DFT results

180° ferroelectric domain wall lying in the (10-10) plane of wurtzite Al0.667Y0.333N, zigzag inversion domain wall IDB*, one random distribution of the alloying elements, 216 sites in the model by r2SCAN+rVV10 -> single-domain lattice constant a 3.351 Å, cell length c (monodomain) 5.145 Å
amorphous InGaZnO4 with a surface OH density of 6.9 nm⁻², surface Ga atom (bonded to 4 O, and to N of the adsorbate; 2.3 Å below the adsorbate-free surface's top heavy atom) beside intact adsorbed NH3, surface coverage 0.86 nm⁻² by r2SCAN ΔSCF on r2SCAN+rVV10 geometries (remark: its lab check passed, but had no case like this; one small patch, and a learned potential made the glass; the surface is metastable, as it has a lower form) -> Ga 2p3/2 BE shift from the substrate signal 0.51 eV, Ga 2p3/2 XPS shift due to initial-state effects, measured from the substrate's own peak 0.26 eV, final-state (screening) contribution to the Ga 2p3/2 binding energy shift from the substrate line 0.25 eV
perovskite SrTiO3 with 1 Mg and 2 Ta both substituting for Ti per 8 formula units, most stable arrangement identified, P1 cell fully relaxed at 0 GPa by DFT-PBEsol (remark: not checked against measurements; its symmetry isn't settled) -> frequency of the lowest optical mode at Γ in the 40-atom cell without LO-TO splitting 26 cm⁻¹, maximum zone-center optical frequency ω_max for the 40-atom cell excluding LO-TO splitting 844 cm⁻¹
gallium arsenide (F-43m), (111) equi-biaxial tensile straining with free Poisson relaxation perpendicular to the plane by DFT-r2SCAN -> strain energy at 12% biaxial strain 254.4 meV/atom, strain energy at 14% biaxial strain 327.7 meV/atom, strain energy at 16% biaxial strain 405.0 meV/atom, strain energy at 18% biaxial strain 485.1 meV/atom, strain energy at 20% biaxial strain 566.9 meV/atom, strain energy at 22% biaxial strain 649.5 meV/atom
gaseous AsOBr, name: bromooxoarsenic by ωB97M-V//ωB97X-D3(BJ) -> As 4p character of the excess-electron orbital in the relaxed anion 68 %, O 2p character of the excess-electron orbital in the relaxed anion 24 %, Br 4p character of the excess-electron orbital in the relaxed anion 5 %, r.m.s. radius of the attached electron's orbital in the geometry-optimised anion 1.8 Å
amorphous SiO2 with 4.1 OH per nm², etch step (*O)3Si(OH) + HF(g) + H2O(g) → (*O)3SiF + H2O(g) + H2O(g) (HF replacing OH, with H2O as the proton's relay), at a site where one Si atom starts bonded to O at 1.60, O at 1.63, O at 1.64, O at 1.64 Å, 1.45 nm² cell by transition-state theory on HSE06-D3(BJ)//r2SCAN+rVV10 (remark: r2SCAN+rVV10 missed its lab check on barriers; one patch of a glass that a learned potential made; one site of one small amorphous model; the products lie above the transition state; the surface is metastable, as it has a lower form) -> log10 of the first-order rate constant in s⁻¹ for reaction of the adsorbed reactant at 25 °C -3.3, log10 of the first-order rate constant in s⁻¹ for reaction of the adsorbed reactant at 250 °C 3.3, log10 of the first-order rate constant in s⁻¹ for reaction of the adsorbed reactant at 600 °C 6.9
Hf0.5Zr0.5O2:Ca (Pca2₁, 3.12% cation-site substitution, 1.56% of O sites vacant for charge balance), (001) film, εxx = εyy = 0%, single SQS cell (Zr16Hf15CaO63) by r2SCAN+rVV10 -> average volume per cation 33.68 Å³, ⟨δ_polar⟩ of the anions from fluorite sites 0.274 Å, average in-plane stress (positive = tensile, negative = compressive) 0.0 GPa
amorphous oxide with a metal composition of In:Ga:Zn = 2:2:1, Zn atom (bonded to 4 O at 1.93 to 2.11 Å), melt-quench model no. 6, without defects by HSE06 on r2SCAN geometries (remark: such values missed their lab check; a learned potential made the glass) -> ⁶⁷Zn C_Q 25.9 MHz
4:1:1 amorphous In-Sn-Zn oxide (In:Sn:Zn atomic ratio) by DFT-r2SCAN (remark: a learned potential made the glass; not checked against measurements) -> mean d_In-O (bond length) 2.189 Å, mean d_Sn-O (bond length) 2.076 Å, mean d_Zn-O (bond length) 2.045 Å, ⟨CN⟩ of In 5.60, ⟨CN⟩ of Sn 5.80, ⟨CN⟩ of Zn 4.48
splitting of chemisorbed CNH into adsorbed NH and adsorbed C on C54-TiSi2(111) terminated by Si by r2SCAN+rVV10//rev-vdW-DF2 (remark: not checked against measurements; the surface itself rearranges) -> reaction energy for separately adsorbed reactants and products -1.14 eV
Mo(110) with 3.6×10¹⁴ F/cm² on its terrace, etch step *MoOF2 + *F → MoOF3(g) (the Mo is an adatom, and takes F from the terrace), 1.12 nm² surface cell by r2SCAN+rVV10 (remark: not checked against measurements; the open-shell product is less sure) -> overall barrier height with desorption, max(Ej − Ei) for state j after state i 4.76 eV
ligand redistribution SiHCl3(g) + TiCl4(g) → SiCl4(g) + TiHCl3(g) by r2SCAN-D4//ωB97X-D3(BJ) (remark: not checked against measurements) -> enthalpy of reaction at 298 K 97.6 kJ/mol
bilayer van der Waals heterostructure of PtSe2 on SnS2 with parallel AbC BcA stacking, stacking order: bottom → top, anions: uppercase, in-plane lattices: strained to match by r2SCAN+rVV10 (remark: not checked against measurements) -> top of the valence band at 0.16 of the distance from Γ to M referred to the vacuum level above -5.928 eV, layer-resolved VBM weight (layer 1, numbered bottom to top) 0.00 %, layer-resolved VBM weight (layer 2, numbered bottom to top) 100 %, conduction band edge at M with respect to the vacuum level above the slab -5.198 eV, wavefunction weight on layer 1 from the bottom at the conduction band edge Ec 98 %, wavefunction weight on layer 2 from the bottom at the conduction band edge Ec 2 %
bare Ru(0001), C atom (in C6H5S; bonded to H and 2 C, and to Ru of the surface; C-C 1.43 to 1.44 Å, C-surface Ru 2.55 Å; one of 2 alike) of reacted PhSH (split into C6H5S (on Ru) and H (on Ru)), coverage 0.99 per nm² by RPBE ΔSCF on r2SCAN+rVV10 geometries (remark: not checked against measurements; other products may be lower) -> core-level C 1s binding-energy shift (relative to C bonded to H and 2 C in gaseous PhSH, 1.39 and 1.39 Å from its heavy neighbours, after adding the adsorbate-free surface's work function) -0.64 eV
reaction H2O + SiF2(OH)(CH2SiH3) → SiH3(CH3) + SiF2(OH)2 in aqueous solution, in pure water, 1 M undissociated molecules, continuum solvation only by ωB97M-V/SMD//B3LYP-D4 (remark: checked against only a few measurements) -> ΔG_rxn at 25 °C -88.8 kJ/mol, change in electronic energy on reaction -73.1 kJ/mol
gas-phase reaction Si(CH3)3(OCH(CH2N(CH3)2)(CH3)) → CH3N(CH3)CH2C(CH3)O + SiH(CH3)3 by rev-vdW-DF2//PBE0-D3(BJ) (remark: the same calculation in ωB97M-V missed its lab check on main-group barriers) -> transition-state enthalpy relative to reactants at 298 K, one step 257.0 kJ/mol
aqueous oxidation of the Si-Si bond of Si(GeH3)(SiH3)(OH)-SiH3 (a cluster model of SiGe) by HO2⁻, 3 additional explicit water molecules, 1 M etchant, stepwise oxidation by PBE0-D3(BJ)/SMD//B3LYP-D4 (remark: this method missed its lab check; the change with temperature is unreliable) -> log₁₀(k_TST/s⁻¹) per bond (80 °C, [etchant] = 1 M) 6.3
ZrO2:Lu (Pca2₁, 12.5% cation-site substitution, 3.12% of O sites vacant for charge balance), unstressed, a single quasi-random Zr28Lu4O62 supercell, uniform P reversal in which polar and spacer layers trade places by r2SCAN+rVV10 (remark: this method missed its lab check; real films switch at far lower fields) -> homogeneous-switching coercive field from the path's steepest slope, forward 8.8 MV/cm, backward-switching intrinsic Ec, from the steepest gradient of the energy–polarization path 4.3 MV/cm
BOCH(CH2N(CH3)2)(CH3) adsorbed on Cu(111) by r2SCAN+rVV10//rev-vdW-DF2 (remark: the same calculation in rev-vdW-DF2 missed its lab check) -> formation energy referenced to gas-phase BH3, H2O, CH4, NH3 and H2 2.75 eV
Hf0.5Zr0.5O2 in the polar orthorhombic Pca2_1 phase, (011) film, εxx = εyy = +2%, single SQS cell (Hf16Zr16O64) by r2SCAN+rVV10 -> mass density ρ 8.074 g/cc, effective polar phonon frequency 288 cm⁻¹
amorphous oxide with a metal composition of In:Ga:Zn = 4:1:1, Zn atom (bonded to 3 O; 3.61 Å from the defect) at an O vacancy (charge +2; the missing O was bonded to 2 In and 2 Zn; nearest metals In at 2.0 Å, Zn at 2.4 Å, In at 2.7 Å, Zn at 2.8 Å and In at 3.4 Å) by DFT-r2SCAN (remark: such values missed their lab check; a learned potential made the glass; includes a lasting rearrangement of the glass) -> ⁶⁷Zn C_Q 55.6 MHz, EFG tensor asymmetry 0.22
Nb substituting for Pt in free-standing monolayer 1T-PtSe2 by rev-vdW-DF2 (remark: a lower bound, as the guest's own compounds aren't counted; not checked against measurements) -> neutral dopant formation energy in Pt-rich conditions with bcc Nb as the dopant reference -0.51 eV, neutral dopant formation energy in Se-rich conditions with bcc Nb as the dopant reference -1.38 eV
otherwise clean Si(001)-2×1, with one Sb atom as the first atom's partner in its dimer, reaction Cl* + H* → HCl(g) (recombinative desorption) at neighbouring atoms of two dimers in one row (Si-Cl and Si-H), 2.36 nm² cell by r2SCAN+rVV10 (remark: the saddle may be that of another motion) -> ZPVE correction to the activation barrier -0.06 eV
pristine (100) surface of TiN, reaction SiMe2(tBu)(NMe2) → C8H20NSi* + H* (by C-H scission, with the H going to the surface's N; SiMe2(tBu)(NMe2) = (tert-butyl)(dimethylamino)dimethylsilane), 1.16 nm² supercell by RPBE//r2SCAN+rVV10 (remark: r2SCAN+rVV10 missed its lab check on barriers) -> activation energy from the adsorbed state 1.29 eV, apparent barrier (transition state vs. separated reactants) 2.11 eV
C (Fd-3m), F on C's site, neutral, 1 unpaired electron by DFT-r2SCAN -> on-site force constant of F along the softest direction 11.7 eV/Å², F self-force constant in the principal direction of intermediate stiffness 12.3 eV/Å², maximum principal value of the onsite force-constant tensor Φii of the fluorine atom 40.9 eV/Å²
w-AlN:In with In at 8.33% of cation sites, (0001) film, εxx = εyy = -1%, single SQS cell (Al44In4N48) by r2SCAN+rVV10 -> average Z*_Born(Al) for directions perpendicular to c 2.54 e, mean transverse (Born) effective charge Z*T of Al for displacement and polarization along c 2.68 e, average Z*_Born(In) for directions perpendicular to c 2.60 e, mean transverse (Born) effective charge Z*T of In for displacement and polarization along c 2.79 e, average Z*_Born(N) for directions perpendicular to c -2.55 e, mean transverse (Born) effective charge Z*T of N for displacement and polarization along c -2.69 e
polar orthorhombic (Pca21) ZrO2 with Y on 6.25% of the cation sites and Nb on 6.25% of the cation sites, (001) film at 0% biaxial strain, one quasi-random Zr28Y2Nb2O64 cell, lowest unconstrained path found for polarization reversal in 32 formula units by DFT-r2SCAN (remark: not checked against measurements) -> polarisation switching barrier 26.8 meV per formula unit
a-InGaZnO (In:Ga:Zn = 1:4:1) with one O atom replaced by N, site: O, original neighbors: Zn 1.96 Å, Zn 1.98 Å, Ga 2.02 Å, In 2.17 Å by DFT-HSE06 (remark: a learned potential made the glass; not checked against measurements, and a related check on crystals missed; the RPA puts such levels lower in energy; one site in one model; includes a lasting rearrangement of the glass) -> (+1/-1) CTL below the CBM 0.98 eV
clean (0001) surface of cobalt, C atom (in C2H5; bonded to 2 H and C, and to 3 Co of the surface) of reacted EtI (split into C2H5 (on Co) and I (on Co)), surface coverage 1.19 nm⁻² by PBEsol ΔSCF on r2SCAN+rVV10 geometries (remark: its lab check passed, but had no case like this; other products may be lower) -> C 1s BE (vs. EF, one-point calibration to experiment) 284.31 eV
rutile-type TiO2 with 1 La and 1 Ta substituted on the Ti sublattice per 16-formula-unit cell, energetically most favorable arrangement found, stress-free (P1), referred to the ideal rutile cell with a ≤ b by DFT-PBEsol (remark: the same calculation in r2SCAN+rVV10 missed its lab check; the rutile cell is partly reconstructed; the rutile cell can't hold a distortion that may lower it; the cell is polar, so this may be a frozen ferroelectric's response; undoped rutile TiO2 comes out much too soft) -> soft-mode frequency (E ∥ a) 85 cm⁻¹, soft-mode frequency (E ∥ b) 83 cm⁻¹, soft-mode frequency along the c axis 63 cm⁻¹, soft-mode fraction of the ionic dielectric constant along a 0.13, soft-mode fraction of the ionic dielectric constant along b 0.17, proportion of the ionic dielectric response along c arising from the soft phonon 0.22
m-HfO2, Tc on Hf's site, in its lowest form at each charge by DFT-HSE06 (remark: the supercell may bias an open shell's anisotropy; not checked against measurements) -> CTL (0/-1) referenced to the valence band edge, cell volume changed hydrostatically by -1.5% 3.943 eV, CTL (0/-1) referenced to the valence band edge, cell volume changed hydrostatically by +1.5% 3.849 eV, (0/-1) charge transition level above the VBM at -2% biaxial strain in the (001) plane 4.068 eV, (0/-1) charge transition level above the VBM at +2% biaxial strain in the (001) plane 3.751 eV, Fermi level above EV at which the stable charge state changes between 0 and -1, at -1% strain under uniaxial stress along [100] 3.942 eV, Fermi level above EV at which the stable charge state changes between 0 and -1, at +1% strain under uniaxial stress along [100] 3.832 eV
fcc Rh symmetric tilt GB (Σ = 25, GB plane (534), tilt axis [11-2]) by DFT-PBEsol (remark: the same calculation in r2SCAN missed its lab check) -> GBE (grain boundary energy) 1.465 J m-2